DFT results

We ran DFT (PBEsol) on the band of the bend of OH bonded to Si (mixed with the antisymmetric Si-O stretch of O bonded to two Si; the 2nd highest in wavenumber of 3 such; one mode per cell) at the reacting site before the step O-H* + O-SiMe2(NMe2)* → (O)2SiMe2* + HNMe2 (earlier: SiMe2(NMe2)2 binds at O-H and loses NMe2 as HNMe2) on amorphous SiO2 slab bearing 4.1 OH per square nanometer of surface (slab model with a cell area of 1.5 nm²) (remark: such values missed their lab check in r2SCAN+rVV10; one small patch, and a learned potential made the glass) and found that its harmonic wavenumber is 1120 cm-1.
When the band of the bend of SiH bonded to three Si (4 modes per cell) at the reacting site before the step Si2H5* → SiH* + SiH4(g) (at two bonded surface atoms (Si-Si2H5 and Si-H)) on Si(110) surface with all other sites capped by H (slab model with a cell area of 1.3 nm²) is calculated with rev-vdW-DF2, the harmonic wavenumber (intensity-weighted mean) is 605 cm-1.